Sn0.51In0.41W0.08O1.88 glass by r²SCAN+rVV10 (remark: a learned potential made the glass; this method failed its lab check; its conductivities tend to be low) -> κAF at 100 K 0.409 W m⁻¹ K⁻¹, κAF at 150 K 0.538 W m⁻¹ K⁻¹, κAF at 200 K 0.629 W m⁻¹ K⁻¹, κAF at 250 K 0.694 W m⁻¹ K⁻¹, κAF at 400 K 0.795 W m⁻¹ K⁻¹, κAF at 500 K 0.826 W m⁻¹ K⁻¹